| compound | space group | case | functional | calculated smallest direct gap [eV] |
|---|---|---|---|---|
| ScIn2S4Br | C2/m | same cell size and shape as ScBi2S4Br | HSE | 1.274 |